Simulation summary

Calculations on orthorhombic LaMg4Pt in Pmma, orthorhombic with DFT (r2SCAN) (remark: metallic, and in good metals electrons carry most of the heat) yield a bulk over shear modulus of 2.04, a longitudinal sound speed of 4.11 km/s, a transverse sound speed of 2.23 km/s, a mean sound speed of 2.49 km/s, a Debye temperature of 258 K and a minimum lattice thermal conductivity of 0.58 W/(m K).
With DFT (r2SCAN), we obtain for orthorhombic CsCdInF6 in Imma, orthorhombic a field gradient Vzz (Cs) of -0.82 ×10²¹ V/m², a field gradient's asymmetry (Cs) of 0.69, a quadrupole coupling size (Cs) of 0.068 MHz, a highest NQR line (Cs) of 0.014 MHz, a field gradient Vzz (Cd) of 6.95 ×10²¹ V/m² and a field gradient's asymmetry (Cd) of 0.99.